Relaxed structures from a DFT study of these cases:
- an O vacancy with added F near the interface of amorphous La2O3 on amorphous HfO2
- an O vacancy near the interface of amorphous La2O3 on amorphous HfO2

They can include metastable forms and reference structures, such as a clean host or a free molecule. Learned potentials proposed many of the starting structures, and made any amorphous part.

A periodic cell (FHf40La36O134, charge -1), relaxed in r2SCAN:
211
Lattice="11 0 0 0 11 0 0 0 24.8596" pbc="T T T"
La 2.001 9.143 0.092
La 1.278 4.721 0.21
O 4.474 6.12 0.324
O 8.263 2.135 0.373
Hf 9.672 7.113 0.355
O 0.597 7.332 0.875
La 7.607 10.557 0.905
O 0.74 10.822 0.878
La 4.348 1.926 1.071
La 7.57 4.355 1.443
O 8.896 8.545 1.448
O 0.327 3.061 1.471
O 5.922 8.57 1.595
O 9.436 5.688 1.787
O 2.921 8.495 2.082
O 5.998 0.603 2.268
O 3.692 3.791 2.34
La 4.03 5.999 2.825
La 0.759 0.796 2.965
O 3.243 0.819 3.131
O 6.369 5.703 3.055
La 4.572 9.776 3.233
La 0.79 7.966 3.322
O 9.498 0.159 3.416
La 7.712 7.692 3.391
O 8.155 3.465 3.526
La 10.61 4.282 3.643
O 1.579 5.886 3.808
La 7.566 1.232 4.002
O 0.978 2.589 4.53
La 3.461 2.767 4.522
O 9.733 7.854 4.475
O 6.62 9.403 4.514
O 1.099 10.02 4.474
O 4.279 4.939 5.033
O 3.873 8.231 5.031
O 5.768 2.257 5.264
La 6.606 4.509 5.268
La 9.87 10.072 5.689
O 10.012 4.374 5.847
O 7.329 6.65 5.818
O 8.475 0.916 6.198
La 2.654 10.454 6.233
La 2.605 6.399 6.314
O 0.681 7.68 6.516
La 9.615 6.56 6.618
La 5.701 8.239 6.55
O 2.827 1.937 6.737
La 0.482 2.638 6.897
O 5.071 10.464 7.132
O 0.569 10.869 7.19
La 6.561 1.236 7.419
O 1.659 4.559 7.644
O 9.09 8.829 7.661
O 6.459 3.545 7.942
O 4.322 5.852 7.892
O 3.049 8.724 7.867
La 3.899 3.511 8.261
La 0.645 8.844 8.552
O 9.615 6.015 8.939
O 5.904 8.14 9.108
O 0.467 2.398 9.321
La 4.349 9.988 9.394
O 7.416 0.26 9.541
O 4.473 1.394 9.544
La 7.689 4.835 9.559
La 8.043 8.942 9.704
La 0.561 4.953 9.933
La 3.968 6.634 9.983
O 1.693 7.101 10.022
O 2.073 10.346 10.029
La 9.702 1.004 10.203
O 2.872 4.058 10.373
O 10.228 9.618 10.418
O 9.068 3.367 10.562
La 2.129 1.478 10.697
O 5.87 4.121 11.121
La 6.141 1.806 11.306
O 3.906 8.602 11.575
O 7.794 6.001 11.702
La 1.291 8.876 11.789
O 8.365 1.19 12.162
O 0.098 1.374 12.222
O 10.789 7.074 12.335
O 7.63 9.556 12.328
O 3.857 1.654 12.354
O 0.919 4.638 12.443
O 4.394 5.906 12.354
La 3.135 3.922 12.81
Hf 6.353 5.174 12.826
La 9.613 3.251 12.899
La 8.684 7.684 13.075
O 2.036 10.737 13.231
O 7.187 3.342 13.347
Hf 4.214 7.713 13.335
O 6.029 0.773 13.599
O 2.21 7.5 13.584
Hf 8.04 10.973 13.646
O 6.218 7.212 13.664
Hf 0.718 6.181 13.838
Hf 3.88 0.369 13.989
O 9.893 9.905 14.083
Hf 0.416 0.602 14.15
O 4.431 9.441 14.428
O 5.179 4.392 14.483
O 9.588 1.537 14.584
O 1.327 2.309 14.653
O 10.579 4.569 14.751
O 7.92 5.832 14.762
O 2.367 5.074 14.919
O 4.173 1.99 15.048
Hf 6.29 2.473 14.97
O 10.339 7.288 14.999
O 7.694 8.986 15.413
O 4.435 7.066 15.492
O 7.489 0.782 15.673
Hf 6.597 7.138 15.709
O 2.731 10.869 15.904
Hf 1.119 3.74 16.005
Hf 9.751 8.94 16.032
O 8.041 3.359 16.106
Hf 4.115 4.938 16.137
Hf 9.295 5.315 16.182
O 10.997 10.964 16.183
Hf 3.969 9.087 16.418
O 5.132 0.01 16.494
Hf 9.245 1.468 16.715
O 5.467 2.96 16.819
O 2.919 3.448 16.871
O 0.318 5.668 16.949
O 8.646 7.121 17.017
O 6.01 5.61 17.066
O 2.222 8.355 17.137
Hf 6.846 10.262 17.062
Hf 3.788 1.531 17.157
O 10.67 2.918 17.177
O 5.797 8.441 17.202
O 8.851 10.427 17.421
Hf 1.458 10.326 17.547
O 10.863 8.866 17.741
O 3.364 6.051 17.774
O 1.863 1.362 18.035
Hf 6.994 3.629 18.025
O 8.692 4.816 18.109
O 7.824 1.766 18.22
Hf 1.388 6.684 18.31
O 3.485 10.258 18.261
Hf 5.051 6.186 18.877
O 1.454 4.517 19.016
O 6.26 10.306 18.996
O 10.118 1.021 19.061
O 4.64 1.615 19.127
O 5.192 4.207 19.13
Hf 0.596 2.614 19.161
Hf 8.88 6.503 19.157
O 8.441 8.502 19.187
Hf 9.855 9.965 19.314
O 10.769 6.925 19.648
O 0.938 10.275 19.562
O 6.901 6.504 19.698
Hf 4.465 10.737 19.938
O 7.276 3.358 20.038
O 4.75 7.955 19.955
Hf 6.662 8.607 20.161
O 2.261 6.842 20.269
Hf 8.51 1.792 20.393
O 10.02 3.221 20.36
Hf 5.348 2.839 20.728
O 1.729 2.62 20.823
Hf 2.317 4.75 20.848
F 4.3 5.688 20.759
O 8.509 10.698 20.797
O 10.357 9.069 21.232
O 3.165 9.606 21.196
O 9.061 5.823 21.322
O 5.737 9.922 21.412
O 0.577 5.159 21.534
Hf 1.234 9.922 21.487
O 4.109 1.038 21.639
O 6.686 1.607 21.657
Hf 3.561 7.566 21.796
O 7.56 7.923 21.811
O 3.754 3.559 21.859
Hf 10.847 7.023 21.926
Hf 10.056 4.02 22.306
O 6.136 4.218 22.293
O 9.072 2.16 22.443
Hf 7.365 5.93 22.525
O 1.086 0.463 22.637
O 1.508 8.17 22.556
Hf 8.572 9.532 22.552
Hf 2.517 2.003 22.729
O 5.386 6.673 22.747
O 2.862 5.853 22.795
Hf 4.985 10.68 23.119
O 0.642 3.126 23.339
O 9.71 8.051 23.365
Hf 7.229 2.528 23.498
O 8.37 4.363 23.486
Hf 4.515 4.777 23.569
O 10.598 5.727 23.685
O 4.127 8.8 23.667
O 6.719 9.423 23.838
O 9.109 10.712 23.974
O 3.348 0.543 24.101
O 6.035 0.954 24.221
O 3.115 3.339 24.266
O 7.448 6.626 24.472
La 10.502 1.435 24.569
Hf 5.688 7.731 24.658
O 5.837 3.607 24.756

A periodic cell (FHf40La36O134, charge -1), relaxed in r2SCAN:
211
Lattice="11 0 0 0 11 0 0 0 24.8596" pbc="T T T"
La 2.017 9.143 0.091
La 1.285 4.739 0.172
O 4.499 6.102 0.325
Hf 9.692 7.109 0.313
O 8.269 2.135 0.373
O 0.611 7.318 0.86
La 7.615 10.545 0.893
O 0.743 10.825 0.873
La 4.356 1.92 1.062
La 7.567 4.373 1.428
O 8.913 8.536 1.419
O 0.341 3.056 1.46
O 5.938 8.56 1.59
O 9.447 5.682 1.752
O 2.938 8.471 2.091
O 6.009 0.592 2.262
O 3.744 3.778 2.348
La 4.037 5.998 2.817
La 0.771 0.796 2.958
O 3.253 0.811 3.128
O 6.384 5.713 3.054
La 4.585 9.768 3.226
La 0.799 7.96 3.302
O 9.507 0.152 3.408
La 7.732 7.696 3.371
O 8.161 3.469 3.503
La 10.624 4.28 3.614
O 1.593 5.883 3.797
La 7.58 1.237 3.985
O 0.992 2.592 4.518
La 3.478 2.764 4.517
O 9.745 7.847 4.464
O 6.635 9.395 4.509
O 1.109 10.012 4.463
O 4.292 4.941 5.032
O 3.886 8.234 5.036
La 6.621 4.514 5.242
O 5.786 2.259 5.261
La 9.88 10.067 5.674
O 10.016 4.37 5.824
O 7.342 6.644 5.816
O 8.491 0.919 6.185
La 2.665 10.446 6.221
La 2.615 6.398 6.308
O 0.69 7.675 6.513
La 5.719 8.236 6.541
La 9.627 6.551 6.607
O 2.835 1.936 6.731
La 0.485 2.636 6.877
O 5.082 10.46 7.13
O 0.58 10.864 7.175
La 6.575 1.233 7.405
O 1.652 4.56 7.639
O 9.095 8.829 7.647
O 4.319 5.84 7.899
O 3.054 8.719 7.864
O 6.455 3.527 7.976
La 3.901 3.503 8.256
La 0.653 8.848 8.54
O 9.603 6.019 8.934
O 5.916 8.127 9.109
O 0.464 2.395 9.306
La 4.358 9.977 9.386
O 7.42 0.26 9.532
O 4.463 1.386 9.548
La 7.676 4.847 9.563
La 8.055 8.944 9.687
La 0.553 4.942 9.915
La 3.96 6.623 9.985
O 1.686 7.097 10.022
O 2.082 10.339 10.021
La 9.697 1.017 10.195
O 2.863 4.051 10.374
O 10.233 9.638 10.406
O 9.073 3.384 10.558
La 2.131 1.472 10.681
O 5.856 4.127 11.13
La 6.127 1.814 11.293
O 3.906 8.592 11.57
O 7.788 5.984 11.727
La 1.284 8.874 11.777
O 8.357 1.201 12.153
O 0.097 1.397 12.222
O 10.769 7.097 12.344
O 7.626 9.561 12.323
O 3.849 1.666 12.351
O 0.905 4.655 12.437
O 4.379 5.901 12.368
La 3.115 3.922 12.814
Hf 6.337 5.172 12.846
La 9.594 3.27 12.891
La 8.658 7.684 13.08
O 2.029 10.747 13.21
O 7.163 3.335 13.35
Hf 4.203 7.716 13.332
O 6.02 0.772 13.594
O 2.197 7.51 13.584
Hf 8.034 10.981 13.633
O 6.201 7.207 13.69
Hf 0.704 6.186 13.833
Hf 3.869 0.377 13.979
Hf 0.419 0.621 14.134
O 9.886 9.908 14.093
O 4.418 9.45 14.411
O 5.168 4.402 14.521
O 9.59 1.546 14.567
O 1.334 2.319 14.66
O 10.581 4.568 14.751
O 7.902 5.817 14.766
O 2.346 5.096 14.917
O 4.167 1.997 15.044
Hf 6.266 2.461 14.964
O 10.302 7.271 15.009
O 7.681 8.984 15.41
O 4.411 7.086 15.505
O 7.496 0.784 15.664
Hf 6.595 7.123 15.742
O 2.72 10.885 15.88
Hf 1.127 3.748 16.018
Hf 9.733 8.943 16.024
O 8.044 3.36 16.093
Hf 4.087 5.014 16.143
Hf 9.304 5.337 16.172
O 10.985 10.987 16.182
Hf 3.963 9.115 16.399
O 5.132 0.015 16.468
Hf 9.273 1.452 16.685
O 5.488 2.904 16.847
O 2.945 3.479 16.869
O 0.316 5.69 16.934
O 8.588 7.119 17.009
O 5.954 5.601 17.113
O 2.223 8.393 17.135
Hf 6.846 10.268 17.051
Hf 3.785 1.533 17.154
O 10.66 2.929 17.171
O 5.782 8.454 17.201
O 8.855 10.421 17.411
Hf 1.452 10.351 17.536
O 10.869 8.842 17.726
O 3.298 6.097 17.801
O 1.847 1.395 18.004
Hf 7.03 3.603 17.955
O 8.686 4.82 18.093
O 7.877 1.771 18.2
O 3.482 10.324 18.231
Hf 1.313 6.744 18.302
Hf 4.938 6.363 18.942
O 1.443 4.535 19.007
O 6.272 10.356 18.983
O 10.134 1.006 19.081
O 4.627 1.639 19.146
F 5.101 4.185 19.071
Hf 0.583 2.63 19.161
Hf 8.795 6.485 19.176
O 8.424 8.504 19.169
Hf 9.868 9.955 19.311
O 0.961 10.263 19.545
O 10.674 6.889 19.589
O 6.816 6.523 19.741
O 4.717 8.154 19.861
Hf 4.46 10.723 19.937
O 7.179 3.334 19.97
Hf 6.68 8.662 20.168
O 9.98 3.226 20.333
Hf 8.498 1.79 20.374
O 1.988 7.023 20.392
O 4.104 5.785 20.607
O 1.743 2.613 20.799
Hf 5.337 2.766 20.794
Hf 2.336 4.741 20.824
O 8.516 10.686 20.787
O 10.383 9.054 21.189
O 9.04 5.809 21.301
O 3.196 9.634 21.251
O 5.771 9.971 21.41
O 0.558 5.126 21.488
Hf 1.257 9.915 21.485
O 4.137 1.051 21.64
O 6.698 1.598 21.663
Hf 10.947 7.011 21.839
Hf 3.518 7.508 21.782
O 7.558 7.932 21.807
O 3.746 3.55 21.867
Hf 10.047 4.03 22.297
O 6.131 4.201 22.267
O 9.067 2.165 22.425
Hf 7.356 5.929 22.502
O 1.077 0.465 22.616
O 1.507 8.217 22.636
Hf 8.616 9.507 22.551
Hf 2.506 2.004 22.734
O 5.373 6.652 22.732
O 2.814 5.84 22.847
Hf 4.984 10.65 23.125
O 0.65 3.118 23.317
O 9.759 8.039 23.324
Hf 7.241 2.519 23.513
O 8.359 4.365 23.48
Hf 4.514 4.775 23.553
O 10.615 5.71 23.653
O 4.145 8.788 23.688
O 6.732 9.412 23.834
O 9.114 10.719 23.961
O 3.341 0.538 24.087
O 6.035 0.943 24.215
O 3.118 3.329 24.27
O 7.461 6.63 24.446
La 10.513 1.436 24.565
O 5.841 3.603 24.736
Hf 5.697 7.722 24.652

A periodic cell (FHf40La36O134, net moment 1 μB), relaxed in r2SCAN:
211
Lattice="11 0 0 0 11 0 0 0 24.8596" pbc="T T T"
La 1.995 9.135 0.088
La 1.28 4.719 0.198
O 4.473 6.122 0.333
O 8.258 2.142 0.37
Hf 9.677 7.113 0.354
O 0.602 7.324 0.89
La 7.603 10.568 0.901
O 0.716 10.807 0.903
La 4.357 1.943 1.046
La 7.579 4.351 1.431
O 0.336 3.035 1.496
O 8.911 8.553 1.456
O 5.92 8.564 1.604
O 9.436 5.692 1.8
O 2.909 8.509 2.097
O 5.982 0.617 2.284
O 3.67 3.802 2.344
La 4.046 6.002 2.813
La 0.836 0.838 2.929
O 3.213 0.832 3.134
O 6.38 5.702 3.064
O 9.282 0.098 3.151
La 4.576 9.773 3.228
La 0.798 7.963 3.333
La 7.715 7.7 3.385
O 8.152 3.44 3.528
La 10.606 4.293 3.639
O 1.585 5.88 3.843
La 7.509 1.235 4.012
O 0.967 2.585 4.527
La 3.43 2.804 4.516
O 9.728 7.888 4.486
O 6.605 9.4 4.517
O 0.984 10.07 4.45
O 4.309 4.927 5.044
O 3.835 8.274 5.04
O 5.799 2.185 5.194
La 6.639 4.531 5.276
O 9.991 4.371 5.842
O 7.339 6.651 5.828
La 9.864 10.031 5.769
O 8.483 0.899 6.145
La 2.644 10.444 6.229
La 2.602 6.4 6.321
O 0.685 7.708 6.505
La 9.631 6.551 6.631
La 5.686 8.242 6.562
O 2.844 1.94 6.713
La 0.486 2.646 6.914
O 5.074 10.476 7.126
O 0.571 10.857 7.205
La 6.586 1.203 7.462
O 1.659 4.56 7.625
O 9.109 8.827 7.676
O 6.452 3.533 7.855
O 4.321 5.861 7.895
O 3.05 8.746 7.865
La 3.903 3.514 8.274
La 0.664 8.831 8.583
O 9.621 6.006 8.939
O 5.907 8.159 9.095
O 0.477 2.4 9.322
La 4.346 9.994 9.408
O 7.446 0.25 9.533
O 4.513 1.398 9.527
La 7.698 4.818 9.554
La 8.047 8.921 9.743
La 0.572 4.954 9.966
La 3.985 6.628 10.001
O 1.709 7.091 10.019
O 2.074 10.349 10.042
La 9.722 0.989 10.226
O 2.875 4.053 10.374
O 10.234 9.602 10.429
O 9.056 3.355 10.563
La 2.132 1.48 10.721
O 5.881 4.123 11.101
La 6.159 1.807 11.328
O 3.912 8.593 11.577
O 7.776 6.029 11.668
La 1.298 8.876 11.813
O 8.377 1.18 12.172
O 0.111 1.37 12.229
O 10.8 7.058 12.333
O 7.645 9.551 12.324
O 3.876 1.648 12.351
O 0.93 4.625 12.449
O 4.399 5.897 12.358
La 3.143 3.911 12.836
Hf 6.36 5.179 12.818
La 9.623 3.237 12.916
La 8.697 7.676 13.079
O 2.048 10.743 13.228
O 7.188 3.342 13.335
Hf 4.221 7.707 13.343
O 6.04 0.769 13.604
O 2.215 7.497 13.591
O 6.225 7.21 13.664
Hf 8.052 10.961 13.659
Hf 0.725 6.173 13.846
Hf 3.895 0.366 13.995
O 9.908 9.895 14.086
Hf 0.433 0.598 14.171
O 4.436 9.436 14.429
O 5.188 4.396 14.483
O 9.597 1.525 14.589
O 1.33 2.314 14.66
O 10.585 4.564 14.755
O 7.927 5.829 14.753
O 2.373 5.071 14.923
O 4.177 1.997 15.043
Hf 6.299 2.476 14.972
O 10.344 7.281 15
O 7.7 8.989 15.407
O 4.441 7.064 15.494
O 7.495 0.782 15.677
Hf 6.604 7.138 15.71
O 2.729 10.87 15.9
Hf 1.124 3.743 16.019
Hf 9.755 8.932 16.036
O 8.044 3.359 16.104
Hf 4.125 4.936 16.143
Hf 9.297 5.312 16.181
O -0.001 10.961 16.192
Hf 3.971 9.084 16.419
O 5.132 0.011 16.486
Hf 9.249 1.463 16.724
O 5.47 2.962 16.818
O 2.927 3.448 16.876
O 0.322 5.667 16.95
O 8.645 7.12 17.013
O 6.016 5.612 17.07
O 2.224 8.355 17.138
Hf 6.847 10.264 17.063
Hf 3.789 1.531 17.156
O 10.671 2.917 17.181
O 5.802 8.442 17.199
O 8.852 10.419 17.422
Hf 1.462 10.324 17.551
O 10.868 8.857 17.747
O 3.364 6.051 17.779
O 1.866 1.362 18.036
Hf 6.995 3.63 18.026
O 8.693 4.816 18.109
O 7.822 1.765 18.222
Hf 1.387 6.689 18.308
O 3.488 10.259 18.259
Hf 5.053 6.186 18.879
O 1.453 4.511 19.018
O 6.258 10.305 18.997
O 10.114 1.019 19.054
O 4.639 1.614 19.13
O 5.191 4.208 19.131
Hf 0.595 2.608 19.163
Hf 8.878 6.501 19.159
O 8.44 8.498 19.19
Hf 9.855 9.962 19.313
O 0.936 10.28 19.565
O 6.901 6.502 19.709
O 10.767 6.919 19.652
Hf 4.464 10.736 19.939
O 7.274 3.359 20.04
O 4.749 7.956 19.957
Hf 6.662 8.608 20.164
O 2.254 6.843 20.277
Hf 8.506 1.79 20.388
O 10.018 3.216 20.363
Hf 5.345 2.839 20.724
O 1.724 2.616 20.83
Hf 2.316 4.748 20.844
F 4.296 5.69 20.763
O 8.511 10.696 20.799
O 10.359 9.066 21.232
O 3.163 9.605 21.198
O 9.064 5.821 21.329
O 5.734 9.922 21.414
O 0.579 5.154 21.543
Hf 1.233 9.923 21.488
O 4.102 1.035 21.645
O 6.681 1.606 21.656
Hf 3.556 7.568 21.794
O 7.561 7.923 21.817
O 3.753 3.56 21.86
Hf 10.852 7.021 21.922
Hf 10.052 4.018 22.305
O 6.136 4.217 22.298
O 9.067 2.16 22.447
Hf 7.367 5.931 22.525
Hf 8.577 9.529 22.549
O 1.508 8.172 22.561
O 1.085 0.458 22.651
Hf 2.514 2.001 22.727
O 2.86 5.856 22.805
O 5.387 6.673 22.754
Hf 4.982 10.678 23.121
O 0.635 3.124 23.349
O 9.719 8.053 23.37
Hf 7.224 2.533 23.487
O 8.369 4.364 23.491
Hf 4.513 4.785 23.562
O 10.6 5.726 23.695
O 4.122 8.8 23.675
O 6.712 9.422 23.838
O 9.105 10.709 23.977
O 3.346 0.544 24.117
O 6.03 0.96 24.224
O 3.113 3.341 24.266
O 7.454 6.63 24.478
La 10.488 1.432 24.56
Hf 5.691 7.734 24.655
O 5.832 3.614 24.762

A periodic cell (FHf40La36O134, net moment 1 μB), relaxed in r2SCAN:
211
Lattice="11 0 0 0 11 0 0 0 24.8596" pbc="T T T"
O 5.815 3.591 0.071
La 1.964 9.15 0.092
La 1.179 4.694 0.294
Hf 9.638 7.107 0.332
O 8.268 2.145 0.387
O 4.387 6.132 0.411
O 0.576 7.354 0.85
La 7.592 10.543 0.9
O 0.661 10.795 0.91
La 4.362 1.925 1.1
O 0.296 2.987 1.53
La 7.606 4.331 1.457
O 8.894 8.526 1.476
O 9.534 5.628 1.74
O 5.91 8.547 1.656
O 2.86 8.575 2.096
O 5.989 0.582 2.293
O 3.653 3.772 2.416
La 0.834 0.822 2.936
La 4.036 5.97 2.859
O 6.387 5.682 3.093
O 9.275 0.06 3.156
O 3.211 0.807 3.178
La 0.758 7.957 3.299
La 4.564 9.757 3.254
La 7.685 7.7 3.42
O 8.168 3.427 3.561
La 10.597 4.272 3.68
O 1.565 5.877 3.818
La 7.512 1.216 4.021
O 0.957 2.563 4.548
O 9.716 7.864 4.492
O 0.965 10.047 4.458
La 3.43 2.775 4.555
O 6.611 9.4 4.553
O 3.846 8.222 5.03
O 4.303 4.897 5.083
O 5.803 2.164 5.202
La 6.641 4.511 5.299
O 7.332 6.638 5.848
La 9.856 10.015 5.774
O 9.983 4.358 5.878
O 8.49 0.895 6.152
La 2.63 10.431 6.234
La 2.594 6.396 6.322
O 0.675 7.702 6.515
La 9.624 6.547 6.64
La 5.676 8.217 6.585
O 2.833 1.908 6.745
La 0.479 2.622 6.926
O 5.064 10.464 7.124
O 0.561 10.853 7.21
La 6.582 1.187 7.46
O 1.666 4.55 7.62
O 9.106 8.821 7.685
O 6.462 3.525 7.853
O 4.332 5.866 7.883
O 3.056 8.723 7.859
La 3.909 3.515 8.266
La 0.659 8.821 8.584
O 9.615 6.025 8.953
O 5.916 8.145 9.104
O 0.478 2.402 9.322
La 4.354 9.991 9.404
O 7.432 0.228 9.532
O 4.527 1.396 9.517
La 7.699 4.822 9.544
La 8.056 8.906 9.76
La 0.577 4.952 9.944
La 3.978 6.628 9.985
O 1.703 7.088 10.012
O 2.082 10.348 10.023
La 9.723 0.985 10.198
O 2.883 4.049 10.353
O 10.241 9.616 10.418
O 9.04 3.341 10.534
La 2.137 1.476 10.706
O 5.87 4.133 11.072
La 6.165 1.803 11.303
O 3.925 8.594 11.55
O 7.827 5.977 11.717
La 1.297 8.888 11.802
O 8.381 1.18 12.141
O 0.115 1.364 12.193
O 3.887 1.647 12.336
O 4.397 5.9 12.34
O 10.8 7.08 12.329
O 7.657 9.533 12.327
O 0.937 4.632 12.404
La 3.147 3.902 12.813
Hf 6.343 5.163 12.786
La 9.621 3.251 12.889
La 8.694 7.667 13.138
O 2.066 10.747 13.207
O 7.188 3.334 13.307
Hf 4.235 7.717 13.318
O 6.046 0.781 13.589
O 2.233 7.515 13.568
Hf 8.08 10.968 13.631
O 6.232 7.184 13.67
Hf 0.759 6.174 13.805
Hf 3.901 0.393 13.995
Hf 0.445 0.601 14.134
O 9.922 9.9 14.08
O 4.429 9.452 14.398
O 9.619 1.534 14.536
O 5.243 4.409 14.485
O 1.369 2.314 14.586
O 10.609 4.586 14.716
Hf 6.296 2.474 14.942
O 2.399 5.048 14.858
O 7.957 5.901 14.891
O 4.189 2.046 15.029
O 10.393 7.276 15
O 7.726 8.938 15.432
O 4.431 7.055 15.454
O 7.528 0.766 15.627
Hf 6.52 7.117 15.736
O 2.726 10.898 15.89
O 8.06 3.288 16.032
Hf 1.145 3.722 15.966
Hf 4.128 4.932 16.134
Hf 9.793 8.972 16.077
O 0.013 0.032 16.175
Hf 9.473 5.508 16.17
O 5.132 0.076 16.438
Hf 3.94 9.12 16.388
Hf 9.303 1.451 16.681
O 5.467 2.994 16.865
O 2.924 3.462 16.868
O 0.49 5.673 16.878
Hf 6.848 10.282 16.982
O 10.693 2.932 17.14
O 5.943 5.53 17.13
O 8.957 7.269 17.102
O 5.758 8.521 17.091
Hf 3.802 1.561 17.169
O 2.232 8.381 17.168
O 8.841 10.434 17.42
Hf 1.483 10.382 17.569
O 3.434 6.086 17.702
Hf 7.131 3.662 17.828
O 10.903 9.026 17.774
O 1.878 1.408 18.031
O 8.766 4.911 18.022
O 7.893 1.808 18.185
Hf 1.505 6.6 18.323
O 3.519 10.295 18.255
O 6.257 10.322 18.937
O 10.131 1.083 19.021
O 1.414 4.515 19.013
O 6.917 6.885 19.006
O 4.627 1.658 19.142
Hf 4.961 6.169 19.058
Hf 8.943 6.583 19.145
Hf 0.584 2.642 19.163
O 8.607 8.57 19.342
Hf 9.92 10.064 19.348
O 0.998 10.376 19.613
O 4.31 4.397 19.723
O 10.925 6.989 19.657
O 7.003 3.416 19.836
Hf 4.484 10.785 19.949
Hf 6.721 8.657 20.075
O 2.724 6.62 20.161
O 4.835 7.877 20.161
Hf 8.414 1.861 20.334
O 9.931 3.28 20.312
Hf 5.233 2.845 20.798
Hf 2.431 4.657 20.839
F 6.154 5.672 20.794
O 8.525 10.796 20.79
O 1.702 2.585 20.85
O 3.208 9.623 21.217
O 9.032 5.869 21.259
O 10.375 9.14 21.281
O 5.79 9.998 21.394
O 0.621 5.196 21.504
Hf 1.264 9.93 21.506
O 6.718 1.666 21.608
O 4.11 1.056 21.661
O 7.494 7.907 21.773
Hf 10.815 7.016 21.921
Hf 3.622 7.588 21.892
O 3.708 3.504 22.055
Hf 10.086 4.035 22.267
O 9.074 2.185 22.424
O 6.078 4.052 22.509
Hf 7.303 5.899 22.497
O 1.542 8.094 22.458
Hf 8.538 9.534 22.501
O 1.085 0.418 22.723
O 2.965 5.804 22.662
Hf 2.475 1.996 22.821
O 5.337 6.628 22.886
Hf 4.982 10.659 23.118
O 0.624 3.12 23.367
O 8.381 4.378 23.433
O 9.661 8.053 23.356
Hf 7.24 2.526 23.483
Hf 4.487 4.729 23.705
O 10.595 5.735 23.666
O 4.104 8.794 23.695
O 6.668 9.387 23.858
O 9.036 10.714 23.934
O 3.351 0.551 24.139
O 6.038 0.955 24.19
O 3.043 3.343 24.41
La 10.447 1.413 24.548
O 7.427 6.606 24.522
Hf 5.684 7.706 24.708
